Simulation summary

Within DFT-HSE06, a C dopant on a N site (site 3 of 5) in HfZrTi3N5 in No. 160 (20% C) is found to have a density of states within about 0.4 eV of the Fermi energy of 0.285 states/eV per atom.